First-principles data

## (11-20)-oriented C1 Si8 Sn1 surface (No. 160), 3.8 Å film
HISS results
E_vac − E_VBM: 5.6 eV